| Formula | Symmetry | System | Method | Remark | Quadrupole coupling eQVzz/h of ²⁷Al [MHz] | Net spin on the atom (in its Voronoi cell) [electrons] |
|---|---|---|---|---|---|---|
| wurtzite AlN | P63mc | Co on Al's site, charge 0, spin 2, about Cs symmetry, nucleus: Al with 4 N at 1.88 to 1.90 Å, 3.09 Å from the atom with the most spin | PBEsol on HSE06 geometries | not a gapped ground state in this method | 1.88 | 0.011 |